Simulation summary

We ran DFT (PBE) on CoFe2Ni8Pt (Amm2) (remark: doubtful: it includes the strain energy of another functional's geometry) and found that its heat of formation is -0.06 eV/atom.
We ran PET-OMat-S (machine-learned potential) on Cr5Fe7Y (Imm2) (+1% biaxial strain in the (001) plane) and found that its energy difference ΔE with respect to the unstrained lattice is 2.073 meV atom⁻¹ and its average in-plane normal stress (+ tensile, − compressive) is 2.644 GPa.
When ordered Sn0.25Ge0.25Si0.5O2 (P2/m) is calculated with DFT (r2SCAN) (remark: doubtful: it includes the strain energy of another functional's geometry), the heat of formation is -2.30 eV/atom.
When Ba3SnTi2O9 (P4/mmm) (+1% biaxial strain in the (100) plane, other dimensions held) is calculated with DFT (PBE), the computed Eg (direct) is 1.954 eV.
When AsNbO4 (Pnna) is calculated with DFT (PBEsol), the computed band gap is 2.35 eV.
When CHf2N4Ti3 (C2/m) (+1% biaxial strain in the (100) plane) is calculated with PET-OMat-S (machine-learned potential), the energy difference ΔE with respect to the unstrained lattice is 3.658 meV atom⁻¹ and the average in-plane normal stress (+ tensile, − compressive) is 5.346 GPa.
When ordered Mg0.25Cd0.5Hg0.25Se (Pmm2) (+1.5% uniaxial strain along [010]) is calculated with MACE-MPA-0 (machine-learned potential), the energy difference ΔE with respect to the unstrained lattice is 0.805 meV atom⁻¹ and the uniaxial stress (+ tensile, − compressive) is 0.578 GPa.
We ran MACE-MPA-0 (machine-learned potential) on ordered Ge0.5Si0.5O2 (Cmmm) (+3% uniaxial strain along [100]) and found that its energy difference ΔE with respect to the unstrained lattice is 10.40 meV atom⁻¹ and its uniaxial stress (+ tensile, − compressive) is 12.16 GPa.
We ran DFT (PBE) on a sheet of GeBi2STe3 (+4.5% uniaxial strain in its plane, at right angles to a shortest lattice vector, other dimensions held) and found that its energy difference ΔE with respect to the unstrained lattice is 10.77 meV atom⁻¹ and its uniaxial membrane stress (negative in compression) is 3.220 N/m.
We ran DFT (PBE) on HfSi4V3 (Pm) (on the lattice of HfTi3Si4) and found that its ⟨dNN⟩ is 2.519 Å and its avg. NN distance at the V site (7 neighbors) is 2.642 Å.
When α-quartz germanium dioxide is calculated with DFT (PBEsol), the electron band mass is 0.42 m0.
We ran CHGNet 0.3.0 (machine-learned potential) on Fe2MnPd4Pt5 (Pmm2) and found that its mean atomic volume is 14.9 Å³/atom.
We ran SevenNet-l3i5 (machine-learned potential) on Al2CuHgO4 (P-6m2) (remark: without LO-TO splitting) and found that its highest optical phonon frequency at Γ is 730 cm⁻¹.
We ran DFT (PBE) on lithium auride (P2/m) and found that its a is 4.788 Å, its lattice parameter b is 2.809 Å, its c lattice constant is 7.289 Å, its theoretical density is 10.42 g cm⁻³, its ⟨dNN⟩ is 2.687 Å and its lattice angle β of the conventional cell is 96.00 °.
We ran DFT (PBE) on O6PbSrTiZr (Pmm2) (+1.5% uniaxial strain along [001]) (remark: doubtful) and found that its electron band mass is 0.85 m0.
We ran DFT (PBEsol) on ordered SnSe0.8Te0.2 (C2/m) and found that its avg. NN distance at the Sn site (6 neighbors) is 3.006 Å.